Computed values

TeSe5 (space group C2), C2 order with 17% unlike pairs / PET-OMAD-S+D3(BJ) (machine-learned potential) / energy relative to the C2 order with 33% unlike pairs 1.347 meV/atom